Calculated properties

Within DFT-r2SCAN, vanadium antimonate (No. 109) is found to have a volume of 11.0 Å³/atom.